Simulation summary

Compound  Case  Method  Remark  Result
O vacancy–NH complex near the amorphous SiO2/amorphous InGaZnO4 interface (model 2)  0.5 Å into the amorphous InGaZnO4 from interface 1  TASK  one site in one model; one charge is only metastable; the glass itself may hold the carrier; the passivant doesn't stay bonded at the defect; includes a wider rearrangement of the stack; the same calculation in HSE06 missed its lab check  +3/+1 CTL referenced to the VBM of amorphous InGaZnO4 -0.23 eV; +2/+1 CTL referenced to the VBM of amorphous InGaZnO4 -0.63 eV
interstitial O near the interface of amorphous Al2O3 on amorphous InGaZnO4  2.3 Å into the amorphous InGaZnO4 from interface 1, bonded to 2 O at charge +2, bonded to 2 Ga + 1 Zn at charge -2  HISS  one site in one model; a metastable level in HSE06; includes a wider rearrangement of the stack; the same calculation in HSE06 missed its lab check  +2/+1 CTL referenced to the VBM of amorphous InGaZnO4 1.43 eV